DFT results

NaPb2IO6 (Fm-3m, #225) | r2SCAN meta-GGA (remark: has imaginary modes; without LO-TO splitting) | highest Γ-point phonon frequency 759 1/cm
Ba2MgGa2P4 (C2/m, #12) | r2SCAN meta-GGA (remark: without LO-TO splitting) | highest Γ-point phonon frequency 351 1/cm